When Sc/Ta co-substituted Pca2₁ Hf₀.₅Zr₀.₅O₂ (Sc on 3.12% of cation sites, Ta on 3.12% of cation sites) (cell relaxed to zero stress, single Hf₁₅Zr₁₅ScTaO₆₄ SQS, all units switched together via the tetragonal structure) is calculated with PBEsol (remark: not checked against measurements), the energy barrier to polarisation reversal, ΔEb is 59.2 meV per formula unit, the ΔE between final and initial polarization states, E_final − E_initial, with dopants kept on their original sites is 0.3 meV per formula unit and the half the switched polarization along c is 54.5 μC/cm2.
When the gas-phase dissociative ionization e⁻ + Ti(CF3)(OMe)3 → Ti(CF3)(OMe)2 + OCH3⁺ (rearranged) + 2 e⁻ is calculated with B2GP-PLYP-D3(BJ)//ωB97X-D3(BJ) (remark: not checked against measurements), the thermochemical reaction threshold ΔE(0 K) is 11.49 eV.
When an O atom (bonded to 1 In, 1 Ga and 1 Zn at 1.86 to 2.10 Å) in amorphous 1:1:2 indium-gallium-zinc oxide (pristine, quenched model 3) is calculated with r2SCAN (remark: such values missed their lab check; a learned potential made the glass), the ¹⁷O QCC (C_Q) is 4.69 MHz and the η (EFG) is 0.46.
When the (112)[1-10] symmetric tilt grain boundary in rutile TiO2 is calculated with PBEsol (remark: not checked against measurements; may depend on the cell's size), the specific grain boundary energy is 0.702 J/m^2.
We ran B2GP-PLYP-D3(BJ)//ωB97X-D3(BJ) on NH₂⁻ formation from gaseous HfCl₃(NH₂) by electron-induced ion-pair dissociation, leaving HfCl₃⁺ (remark: not checked against measurements) and found that its thermochemical reaction threshold ΔE(0 K) is 11.77 eV.
We ran r2SCAN on Hᵢ-V_{O} in m-HfO₂ (-1 charge state, on the oxygen site with 4 hafnium neighbors between 2.14 and 2.25 Å) (remark: such values missed their lab check) and found that its O 1s binding energy shift from the defect-free crystal in the initial-state approximation, for one atom 2.4 Å from the defect centre (lower value of 2 site types at this distance) is -0.44 eV, its initial-state chemical shift of the oxygen 1s binding energy, referenced to the perfect lattice, for the atom with the higher value of 2 distinct kinds lying 2.4 Å from the centre of the defect is -0.18 eV, its O 1s binding energy shift from the defect-free crystal in the initial-state approximation, for one atom 2.7 Å from the defect centre (lower value of 2 site types at this distance) is -0.21 eV, its initial-state chemical shift of the oxygen 1s binding energy, referenced to the perfect lattice, for the atom with the higher value of 2 distinct kinds lying 2.7 Å from the centre of the defect is -0.14 eV, its O 1s core-electron binding energy shift ΔCEBE referenced to defect-free bulk (initial-state model, mean of 2 atoms at a distance of 3.0 Å from the defect centre) is -0.20 eV and its O 1s binding energy shift from the defect-free crystal in the initial-state approximation, for one atom 3.1 Å from the defect centre (lower value of 2 site types at this distance) is -0.30 eV.
We ran r2SCAN on an H atom (of a hydroxyl; nearest O at 0.975 and 1.91 Å; its O has Ga at 1.83 Å (which has 4 O), Zn at 2.01 Å (4 O)) at interstitial H (charge -1; as a hydroxyl; nearest metals Ga at 2.3 Å, Zn at 2.4 Å, In at 2.6 Å, Zn at 2.9 Å and In at 3.0 Å) in amorphous InGaZnO₄ with a low mass density of 4.75 g cm⁻³ (remark: such values missed their lab check, which had only other elements; a learned potential made the glass; metals trap two of the electrons, and in HSE06 such forms are almost never as stable as charge +1) and found that its ²H quadrupolar coupling constant (C_Q) is 0.265 MHz and its η (EFG) is 0.05.
When Ge-H bond cleavage in Ge(SiH₃)₂(OH)-H (a cluster model of SiGe) by F⁻ in aqueous solution (3 extra explicit H2O, [etchant] = 1 M, associative pathway) is calculated with ωB97M-V/SMD//B3LYP-D4 (remark: this method missed its lab check), the G_rel of the reactant complex (RC) at 25 °C, with the infinitely separated reactants set to zero is 26.0 kJ/mol, the free energy ΔG of the reaction intermediate referenced to infinitely separated reactants (adduct, 25 °C) is 41.8 kJ/mol, the free energy of the second transition state (Ge–H bond breaking with 2 hydrogen transfers) with respect to the isolated reactants at 25 °C is 145.1 kJ/mol and the Gibbs free energy of the product complex relative to the separated reactants at 25 °C is 26.6 kJ/mol.
We ran one-shot HSE06 on r2SCAN+rVV10 orbitals and geometries on a free-standing (010) slab of antipolar orthorhombic (Pbca) Hf₀.₅Zr₀.₅O₂ with 6 cation layers (indexed with a = 10.0 Å, b = 5.2 Å, c = 5.1 Å, alternating Hf/Zr planes, +1.5% in-plane biaxial strain, unpassivated) (remark: not checked against measurements; the k-mesh can miss a band edge) and found that its electron affinity (EA) from the bulk conduction band minimum, higher-vacuum-level face is 4.14 eV and its bulk-referenced electron affinity (lower-vacuum-level side) is 4.09 eV.
When a surface Ti atom (bonded to 5 N, and to N of the adsorbate; 0.2 Å above the adsorbate-free surface's top heavy atom) beside the adsorbed product of the step Hf(NMe2)4 → Hf(NMe2)3* + NMe2* on bare TiN(100) (coverage 0.86 per nm²) is calculated with r2SCAN ΔSCF on r2SCAN+rVV10 geometries (remark: its lab check passed, but had no case like this; the program warned about the relaxation's electronic state; its calibration, in a metal, may not carry over; the product may have lower forms), the binding energy of the Ti 2p3/2 photoemission line (zero at the Fermi level, calibrated using one measured line) is 455.23 eV.
When the reaction O-H* + GaMe3 → O-GaMe2* + CH4 (GaMe3 = trimethylgallium) at a full inhibitor layer of aniline (bound by aniline + OH* → C6H6N* + H2O; 4.5 per nm²), less one molecule per cell, on amorphous Al2O3 with 7.2 OH per nm² (1.11 nm² cell) is calculated with ωB97M-V//r2SCAN+rVV10 (remark: not checked against measurements; a higher saddle may lie on the way; one patch of a glass that a learned potential made; the slab has a lower form), the transition-state level, with the zero of energy at the separated reactants is 0.32 eV, the activation barrier relative to the adsorbed state is 1.34 eV and the shift of the transition-state energy by the inhibitor, inhibited less uninhibited surface, each at its best site is 1.04 eV.
When the point defect Zn_{Si} in low quartz (SiO₂) (total magnetic moment 1 μB for q = -1 and 0 μB for q = -2) is calculated with HSE06 (remark: such values missed their lab check), the ΔE_rel at q = -1, initial geometry q = -2 is 0.82 eV, the Huang–Rhys factor on the q = -1 potential energy surface, starting from the q = -2 structure is 21, the effective vibrational quantum ħΩ at charge -1 along the generalized coordinate Q between charge states -1 and -2 is 26 meV, the ΔE_rel at q = -2, initial geometry q = -1 is 0.86 eV, the Huang–Rhys factor on the q = -2 potential energy surface, starting from the q = -1 structure is 22 and the effective vibrational quantum ħΩ at charge -2 along the generalized coordinate Q between charge states -1 and -2 is 27 meV.
When Ge_Se in free-standing monolayer InSe is calculated with rev-vdW-DF2 (remark: such values missed their lab check), the (2+/1+) double donor level above the valence band is -0.43 eV, the (2+/1+) double donor level below the conduction band is 1.89 eV, the (+2/+1) charge transition level relative to the vacuum level is -6.59 eV, the (1+/0) donor level above the valence band is 0.08 eV, the (1+/0) donor level below the conduction band is 1.38 eV and the (+1/0) charge transition level relative to the vacuum level is -6.08 eV.
We ran rev-vdW-DF2 on r2SCAN+rVV10 geometries on one HF molecule in amorphous sp²-bonded BN (at one cell's lowest site, centred 2.67 Å from the nearest atom of the undisturbed glass, closest contact H to N 1.68 Å) (remark: not checked against measurements; the glass is a bond-switching model; for the intact gas, which may also react with the glass) and found that its energy of solution from the gas phase (negative if energetically favourable) is -0.52 eV.
We ran LDA on the SnS-type GeS monolayer (biaxially strained by -2%, homogeneous polarization reversal with the lattice clamped) (remark: not checked against measurements) and found that its switching barrier Eb is 46.89 meV per 4-atom cell.
We ran r2SCAN ΔSCF on a Zn atom (with a share of the trapped electrons; neighbours O at 1.91, 1.98 and 2.00 Å; nearest metal Zn at 2.46 Å; 4.1 Å from the defect) at interstitial H (charge -1; as a hydroxyl; nearest metals Zn at 2.4 Å, Zn at 2.5 Å, Zn at 2.5 Å, Zn at 2.5 Å and Zn at 2.6 Å) in amorphous In-Zn-O with In:Zn = 1:5 (remark: not checked against measurements; a learned potential made the glass; it may ionize in a larger cell; metals trap two of the electrons, and in HSE06 such forms are almost never as stable as charge +1; without the cell's charged background, about 0.2 eV higher per unit of positive charge) and found that its ΔBE(Zn 2p) relative to the Zn mean in the defect-free film is -0.18 eV.